formula  case  theory  remark  result
SiHCl$_3$* dissociation to SiCl$_3$* + H* over F-precovered (13.2 nm⁻²), Si-terminated C54-TiSi$_2$(111)  in-plane cell area 1.36 nm²  RPBE//rev-vdW-DF2  the barrier may be too high, as the path starts above the reactants' lowest state; the surface itself rearranges; counts from the reactant's rearranged layer; the top may be too high, as its layer is in a higher form than the reactant's; the search may have missed a lower arrangement of the layer; may include a further rebuilding of the surface; the layer is metastable  energy of the transition state relative to the gas-phase reactant 3.02 eV
SiFI2 on (010)-oriented NiSi with a mixed Ni/Si terminating layer (crystal axes chosen so that b < a < c)  -  rev-vdW-DF2  this method missed its lab check  formation energy (against HF(g), SiH4(g), HI(g) and H2(g)) -4.05 eV